{"compound": "W(110) (clean surface)", "system": "reaction Mo(cht)(CO)3 → C10H7MoO3* + H* (by C-H scission; Mo(cht)(CO)3 = tricarbonyl(cycloheptatriene)molybdenum) at a full inhibitor layer of bis(dimethylamino)dimethylsilane (bound by SiMe2(NMe2)2 → SiC4H12N* + C2H6N*; 1.3 per nm²), 1.48 nm² surface unit cell", "method": "r2SCAN+rVV10", "remark": "the inhibitors move aside, over an unknown barrier", "reacting C-H distance at the transition state [Å]": 1.46, "reacting H-W distance at the transition state [Å]": 2.29, "reacting C-W distance at the transition state [Å]": 2.24}
{"compound": "Ru(0001) (clean surface)", "system": "reaction HfCp2Cl2 → C10H9Cl2Hf* + H* (by C-H scission; HfCp2Cl2 = dichlorobis(cyclopentadienyl)hafnium) at a full inhibitor layer of acetylacetone (enol) (bound by Hacac → C5H7O2* + ½ H2; 2.5 per nm²), less one molecule per cell,, 1.57 nm² surface unit cell", "method": "r2SCAN+rVV10", "reacting C-H distance at the transition state [Å]": 1.54, "reacting H-Ru distance at the transition state [Å]": 1.66, "reacting C-Ru distance at the transition state [Å]": 2.12}